DFT results

formula & symmetry & system & method & remark & result \\
\hline
SiH$_{2}$Cl$_{2}$ adsorbed on Ta-precovered (17.7 nm⁻²) Si-terminated TaSi$_{2}$(10-12) & - & 1.53 nm² of surface per periodic cell & rev-vdW-DF2 & the surface itself rearranges; an adsorbed state may be short-lived; it may split as it lands; the layer has a lower arrangement that the search missed & total net Bader charge summed over the adsorbate atoms -1.31 e; Δφ on adsorption 0.06 eV; highest harmonic vibrational frequency of the adsorbate 1421 cm⁻¹ \\
zinc-blende ZnS & - & diffusion of interstitial lithium, path: the lowest for long-range travel, charge +1 & r²SCAN & not checked against measurements & activation energy for migration 0.59 eV; migration volume (positive if pressure raises the barrier) 1.4 Å³; biaxial strain sensitivity of the activation energy for migration, (001) plane, tension positive -6 meV/%; minimum strain derivative of the migration barrier over orientations, uniaxial stress along [110] (tensile strain positive) -11 meV/%; highest change in migration barrier per unit tensile strain over all orientations, uniaxial stress along [110] 5 meV/% \\
InAs & F-43m & under a constant hydrostatic pressure of 4 GPa, in tension along [111], other stresses relaxed, stress and strain counted from the hydrostatic state & r²SCAN & - & bond distance r_In–As (bond with the largest elongation, ε$_{tensile}$ = 23.8%) 3.139 Å; bond distance r_In–As (bond with the largest elongation, ε$_{tensile}$ = 25%) 3.214 Å \\
vacancy-compensated ZrO$_{2}$:Al (space group Pca21, 6.25 at.% Al on a cation basis, 1.56% of O sites empty, dopants filling neighboring cation planes ⊥ c in turn) & - & unstressed, Zr$_{30}$Al$_{2}$O$_{63}$ simulation cell, uniform polarization switching through a tetragonal intermediate structure & r²SCAN+rVV10 & not checked against measurements; the reversed state isn't stable & barrier toward the tetragonal phase 25.8 meV per formula unit \\
sinoite (disilicon dinitride oxide) & - & aluminum–boron defect pair (Al$_\text{Si}$–B$_\text{Si}$), charge +1, spin 3/2, about C1 symmetry, nucleus: B with 1 O at 1.43 Å and 3 N at 1.54 to 1.66 Å, part of the defect, 1.59 Å from the atom with the most spin & PBEsol on HSE06 geometries & the sign means little, as η is near 1 & boron-11 quadrupole coupling constant (QCC) -0.62 MHz \\
SiH$_{3}$CH$_{3}$ on Si-terminated Mo$_{3}$Si(110) with 8.9 preadsorbed Si atoms per nm² & - & 1.35 nm² of surface per periodic cell & r²SCAN+rVV10//rev-vdW-DF2 & the same calculation in rev-vdW-DF2 missed its lab check on clean surfaces & adsorption energy, with more negative values meaning stronger binding -0.36 eV \\
reaction Co(iPr-amd)2* → Co(CH3CH(CH2)NC(CH3)NCH(CH3)CH3)(iPr-amd)* + H* on Co/Si-terminated CoSi(100) precovered with 10.2 H per nm² & - & 1.56 nm² cell, iPr-amd: N,N'-diisopropylacetamidinate & harmonic transition-state theory on optB88-vdW//rev-vdW-DF2 & the same calculation in rev-vdW-DF2 missed its lab check on clean surfaces' barriers; close to its periodic image, so may depend on the cell's size; may be too fast, as any rise to the separated fragments isn't counted & log10(k$_{f}$/s⁻¹) at 200 °C 3.7; log10(k$_{f}$/s⁻¹) at 300 °C 5.2; log10(k$_{f}$/s⁻¹) at 400 °C 6.3 \\
CH$_{3}$OH* decomposition to CH$_{2}$OH* and H* on the (111) face of rhodium carrying 1.3 acetylacetonate groups per square nanometer & - & 1.57 nm² cell, acac: acetylacetonate & harmonic transition-state theory on optB88-vdW//rev-vdW-DF2 & the same calculation in rev-vdW-DF2 missed its lab check on clean surfaces' barriers; any barrier to entering the layer is left out & base-10 logarithm of the reaction probability per incident gas molecule at 300 °C, if not blocked by the layer -2.5 \\
zirconium silicate & I4$_{1}$/amd, No. 141 & oxygen divacancy (V$_\text{O}$–V$_\text{O}$), charge +1, spin 1/2, about C2v symmetry, nucleus: Zr with 6 O at 2.11 to 2.23 Å, 2.95 Å from the atom with the most spin & HSE & hardly checked against measurements for such a metal; the orbital term is left out, and may be large; the isotropic part lacks core polarization & ⁹¹Zr dipolar hyperfine term T (A∥ = a$_{iso}$ + 2T) -4.31 MHz \\
diffusion of the pair of substitutional Ta and a vacancy on Si sites along the (114)[1-10] symmetric tilt grain boundary in C11b MoSi2 & - & - & r²SCAN & not checked against measurements; may depend on the cell's width & migration energy barrier in the [1-10] direction 2.96 eV; lowest activation energy for migration along the boundary minus that in the bulk 1.73 eV \\
amorphous In-Ga oxide (In:Ga = 1:2) & - & O atom (bonded to 2 In and 2 Ga; 2.85 Å from the defect) at interstitial H (charge -1; as H on metal; nearest metals Ga at 1.7 Å, Ga at 1.9 Å, In at 3.3 Å, Ga at 3.4 Å and Ga at 3.4 Å) & r²SCAN & not checked against measurements; a learned potential made the glass; usually not the lowest form at this charge; without the cell's charged background, about 0.2 eV higher per unit of positive charge; with the core hole its sign may differ & initial-state O 1s binding energy relative to the average for oxygen in the defect-free film -0.18 eV; initial-state chemical shift of the O 1s XPS binding energy from the same atom's defect-free value -0.09 eV \\
H_i in a-In-Ga-Mg-O (In:Ga:Mg = 1:1:1) & - & number of atoms: 154, sample index: 4 & HSE06 + transition-state theory with r²SCAN prefactors & a learned potential made the glass; the activation energy is too high, to judge by measurements on In-Ga-Zn oxides & log10 of the defect diffusivity in cm²/s, charge +1, 100 °C -19.9; log10 of the defect diffusivity in cm²/s, charge +1, 200 °C -15.8; log10 of the defect diffusivity in cm²/s, charge +1, 300 °C -13.1; log10 of the defect diffusivity in cm²/s, charge +1, 400 °C -11.3 \\
anatase TiO2 with 1 Y for Ti and 1 Sb for Ti in 16 formula units & - & lowest arrangement found, stress-free, space group C2, the ideal anatase cell's axes a ≤ b, single domain at 0 K and fixed strain & LDA & the same calculation in r2SCAN+rVV10 missed its lab check; the cell is polar, so this may be a frozen ferroelectric's response & lowest principal static k-value 22.8; middle eigenvalue of the static dielectric tensor 69.2; largest eigenvalue of the static dielectric tensor 75.8 \\
amorphous InZnO_x (In/Zn = 5/1) & - & O atom (bonded to 3 In and 1 Zn; 3.12 Å from the defect) at an O vacancy holding one H (charge +1; as H on metal; the missing O was bonded to 4 In; nearest metals In at 2.0 Å, In at 2.4 Å, In at 2.5 Å, In at 2.7 Å and Zn at 3.1 Å) & HSE06 on r²SCAN geometries & such values missed their lab check; a learned potential made the glass & C_Q (e²qQ/h) of ¹⁷O 3.66 MHz \\
corundum (aluminum oxide) & - & chromium incorporated on the aluminum sublattice, charge +1, spin 1, about C1 symmetry, nucleus: Al with 6 O at 1.85 to 1.96 Å, 3.27 Å from the atom with the most spin & PBEsol on HSE06 geometries & the isotropic part lacks core polarization & isotropic component of the aluminum-27 hyperfine interaction 6.70 MHz; ²⁷Al anisotropic hyperfine constant b (A∥ = a + 2b) 0.93 MHz \\
initially bare amorphous HfO2, then modified (added HCl: 0.8 per nm²) & - & recoil ejection of HfCl from the surface, kick along the outward normal to the group HfCl as a whole, which has 5 Hf-O bonds to the surface and whose Hf lies 2.21 Å below the highest atom, 1.19 nm² cell at 0 K, one trajectory after a recoil of 25.37 eV, the departing fragment being the kicked atoms with any ligands that hung on them, less any that have broken away & r²SCAN molecular dynamics & may be off, as the trajectory didn't conserve energy well; a learned potential made the glass & force pulling the departing fragment back at t = 98.8 fs -1.25 eV/Å; force pulling the departing fragment back at t = 118.3 fs 4.25 eV/Å; force pulling the departing fragment back at t = 140.8 fs 0.44 eV/Å; force pulling the departing fragment back at t = 163.3 fs 2.15 eV/Å; force pulling the departing fragment back at t = 188.8 fs 0.78 eV/Å; force pulling the departing fragment back at t = 214.3 fs 1.55 eV/Å \\
bixbyite indium(III) oxide & Ia-3, No. 206 & cadmium incorporated on the indium sublattice, indium site of C2 point symmetry, charge q = -1, scattering from mobile carriers omitted & PBEsol (partly with r²SCAN force constants) + T-matrix and Boltzmann transport & the same calculation in r2SCAN missed its lab check on dopants that give free carriers; the defect's scattering is probably a little low & defect density required to reduce the lattice thermal conductivity by 10% at 300 K 3.2e+20 cm^-3 \\
boron nitride & F-43m, No. 216 & nitrogen-on-boron antisite, charge +1, spin 1/2, about C3v symmetry, nucleus: N with 3 B at 1.51 Å, with the most spin & HSE & - & a$_{iso}$(¹⁴N) 74.3 MHz; ¹⁴N dipolar HFCC A$_{dip}$ (A∥ = A$_{iso}$ + 2A_dip) 32.2 MHz; quadrupolar coupling constant C$_{Q}$ for nitrogen-14 1.26 MHz; EFG asymmetry parameter η 0.00; net unpaired spin inside the atomic Voronoi polyhedron 0.561 electrons; spin-up minus spin-down s occupation in the atom's PAW sphere 0.032 electrons \\
adsorbate-free InSb(110) & - & reaction Al(CH3)3(g) → Al(CH3)2* + CH3* (dissociative adsorption; Al(CH3)2 goes to the Sb atom and CH3 to the In atom) at two bonded surface atoms (bare In and bare Sb), cell cross-section 1.80 nm² parallel to the surface & r²SCAN+rVV10 & this method missed its lab check on barriers & E$_{a}$ from the adsorbed state 0.43 eV; TS energy vs. separated reactants -0.36 eV; reverse reaction barrier 0.39 eV; max(E$_{j}$ − E$_{i}$) over all states i and later states j of the reaction path 0.43 eV \\
Pt2Al3 & P-3m1 & free-standing 1.25 nm diameter [0001] nanowire, 40 atoms per repeat, as Al24Pt16 & RPBE on rescaled r²SCAN geometries & this method missed its lab check on elements' work functions & work function 4.45 eV \\
rutile SnO2 & P42/mnm & Ca on Sn's site, charge 0, spin 1, about C2v symmetry, nucleus: Sn with 6 O at 1.99 to 2.08 Å, 4.78 Å from the atom with the most spin, mean of 2 alike & DD-PBE0 on HSE06 geometries & - & net unpaired spin inside the atomic Voronoi polyhedron 0.000 electrons \\
wurtzite GaN & P63mc & Cr on Ga's site, charge -1, spin 2, about C3v symmetry, nucleus: Ga with 4 N at 1.89 to 1.96 Å, 3.2 Å from the atom with the most spin, mean of 6 alike & HSE & the isotropic part lacks core polarization & principal value of A(⁶⁹Ga) closest to zero 12.9 MHz; intermediate-magnitude principal value of the ⁶⁹Ga hyperfine tensor 14.6 MHz; largest-magnitude principal value of the ⁶⁹Ga hyperfine tensor 15.3 MHz \\
an extra Co atom in amorphous AlN & - & charge +2, Fermi level at mid-gap, mean over cells' lowest sites & r²SCAN+rVV10 on r²SCAN geometries & not checked against measurements; a learned potential made the glass & solution energy relative to bulk Co 2.38 eV; solution energy referenced to the isolated Co atom -2.51 eV \\
amorphous Ta2O5 & - & reaction Ta-O + HCl → Ta-Cl + H-O of one molecule with one Ta-O bond, at one 1.89 Å bond picked for a low transition state, with the attacked Ta bonded to 5 O, and the leaving O to 2 Ta at an angle of 160° to the bond & r²SCAN+rVV10 & a learned potential made the glass; the attacked bond doesn't fully break & calculated Γ–Γ gap of the periodic cell in the product configuration 3.48 eV \\